PBEsol gives Ta2O5 in No. 65 (-3.6% biaxial strain in the (001) plane) a longest distance from Ta to its first shell of neighbours of 2.117 Å and a strain normal to the (001) plane of 0.406 %.